Compound & Case & Functional & Remark & Base-10 logarithm of the rate constant for desorption of the intact molecule in s⁻¹ at 250 °C & Base-10 logarithm of the rate constant for desorption of the intact molecule in s⁻¹ at 400 °C \\
\hline
a-SiO$_{2}$ with a surface OH coverage of 4.1 per nm² & MoO2Cl2 adsorbed on a full inhibitor layer of phenol (bound by phenol + OH* → C6H5O* + H2O; 4.1 per nm²), 1.45 nm² supercell & transition-state theory on optB88-vdW//r²SCAN+rVV10 & not checked against measurements; one patch of a glass that a learned potential made; the slab has a lower form; with estimated vibrations & 11.9 & 12.9 \\